Simulation summary

- substitutional Si on an Al site near the amorphous Al2O3/amorphous SiO2 interface, at a depth of 4.9 Å in amorphous Al2O3 from interface 2, 5-fold coordinated by O: TASK (remark: one site in one model; one charge is only metastable; the glass itself may hold the carrier; includes a wider rearrangement of the stack; involves a charge at which the stack's own anions bond to each other; the same calculation in HSE06 missed its lab check) defect level (+3/+1) above EV of a-Al2O3 -0.86 eV
- interstitial O atom in the vicinity of the a-Al2O3/a-InGa3Zn2O8 interface, layer: amorphous Al2O3, distance from interface 1: 2.4 Å, bonded atoms: 3 Al + 1 O (charge 0), 4 Al (charge -2): HSE (remark: one site in one model; a metastable level; this method missed its lab check) defect level (-1/-2) above EV of a-Al2O3 1.76 eV, EC − Et (-1/-2, a-Al2O3) 3.67 eV